{"formula": "4H-SiC", "sg": "P63mc", "case": "Al on Si's site next to interstitial F, 4H polytype, charge -1, spin 1/2, on the hexagonal site of Si, about C1 symmetry, nucleus: C with 4 Si at 1.88 to 1.89 Å, 2.8 Å from the atom with the most spin", "xc": "HSE", "remark": "this charge is never the stable one", "A(¹³C) principal value (smallest in magnitude) [MHz]": 14.9, "¹³C hyperfine tensor eigenvalue with the second-largest absolute value [MHz]": 15.1, "¹³C hyperfine tensor eigenvalue with the largest absolute value [MHz]": 34.2, "core polarisation term of the ¹³C isotropic HFCC [MHz]": -6.63}
{"formula": "cubic diamond (carbon)", "case": "Al-Al pair (AlC–AlC), charge +1, spin 1/2, about Cs symmetry, nucleus: C with 4 C at 1.53 to 1.56 Å, 2.4 Å from the atom with the most spin", "xc": "HSE", "A(¹³C) principal value (smallest in magnitude) [MHz]": 10.9, "¹³C hyperfine tensor eigenvalue with the second-largest absolute value [MHz]": 11.2, "¹³C hyperfine tensor eigenvalue with the largest absolute value [MHz]": 25.0, "core polarisation term of the ¹³C isotropic HFCC [MHz]": -4.86}